DFT results

crystal  space group  system  theory  result
Zr2NbO2N3  Cmcm  -  hybrid DFT (HSE06)  formation enthalpy -2.17 eV/atom
LaOF  Pnma, No. 62  -  DFT (r2SCAN)  net magnetization 0.00 μB per atom
lanthanum ruthenium phosphide (LaRu2P2)  Immm, No. 71  -  DFT (r2SCAN)  net magnetization 0.00 μB per atom
CdIn2GeP4  I-4, No. 82  -  r2SCAN+rVV10  V/N 23.8 Å3/atom
Na3Li12ScV15O45(BO3)  P1, No. 1  -  DFT (PBEsol)  formation enthalpy -2.39 eV/atom
Zn2MnFe3O8  C2/m  -  r2SCAN+U  formation enthalpy -1.76 eV/atom
In2SiTe  I-42d, No. 122  (211) surface plane  r2SCAN+rVV10  surface energy γ 0.67 J m⁻²
Ga(SeH)Se  Cc, No. 9  -  DFT (r2SCAN)  V/N 22.1 Å3/atom